Simulation summary

[rev-vdW-DF2//r2SCAN+rVV10] α-AlF3 (11-20), reaction Al* + 3 F* + 3 HCOOH(g) → Al vacancy + Al(HCOO)3(g) + 3 HF(g) at a top Al atom (originally bonded to 5 F), 1.39 nm² slab cell (remark: r2SCAN+rVV10 missed its lab check on which materials etch): overall reaction energy per atom removed = 3.54 eV